DFT results

Compound & Method & Remark & Result \\
\hline
Fe₀.₆₈Zr₀.₁₆Si₀.₁₆ glass & r2SCAN meta-GGA & a learned potential made the glass & density 6.97 g/cm³ \\
Co₀.₃₆Fe₀.₃₆Nb₀.₀₄Si₀.₀₄₈B₀.₁₉₂ glass & r2SCAN meta-GGA & a learned potential made the glass & density 7.69 g/cm³ \\
amorphous Ge24Sb15Se40Te21 & r2SCAN+rVV10 & a learned potential made the glass & density 5.00 g/cm³ \\
Fe₀.₇₁Si₀.₀₈B₀.₂₁ glass & r2SCAN meta-GGA & a learned potential made the glass & density 7.015 g/cm³; mean coordination 11.95; mean bond length 2.455 Å; formation energy -0.022 eV/atom \\
amorphous La₀.₆₃Si₀.₂₈Hf₀.₀₉O₁.₆₈₅ & r2SCAN+rVV10 & a learned potential made the glass & density 5.632 g/cm³; Young's modulus 81.590 GPa; mean coordination of the cations 6.096; mean bond length 2.305 Å; formation energy -3.577 eV/atom \\
amorphous Co77Si13P10 & r2SCAN meta-GGA & a learned potential made the glass & density 7.92 g/cm³ \\
Co₀.₆Fe₀.₁₉Si₀.₀₅B₀.₁₆ glass & r2SCAN meta-GGA & a learned potential made the glass & density 7.97 g/cm³ \\
amorphous Zr50Si22Hf20La8 oxide & r2SCAN+rVV10 & a learned potential made the glass & density 5.758 g/cm³; Young's modulus 113.794 GPa; mean coordination of the cations 6.034; mean bond length 2.093 Å; formation energy -3.531 eV/atom \\
amorphous Sn₀.₆₉W₀.₁₆Zn₀.₁₅O₂.₀₁ & r2SCAN+rVV10 & a learned potential made the glass & density 6.37 g/cm³ \\
amorphous Al₀.₈₆Mg₀.₁₄O₁.₄₃ & r2SCAN+rVV10 & a learned potential made the glass & density 3.137 g/cm³; Young's modulus 151.045 GPa; mean coordination of the cations 4.546; mean bond length 1.835 Å; formation energy -3.195 eV/atom \\
an amorphous solid of 55.4% SiO2, 44.6% CaO by moles & r2SCAN+rVV10 & a learned potential made the glass & density 2.77 g/cm³ \\
Zr₀.₆₂Nb₀.₂₂Si₀.₀₆P₀.₁ glass & r2SCAN meta-GGA & a learned potential made the glass & density 6.63 g/cm³ \\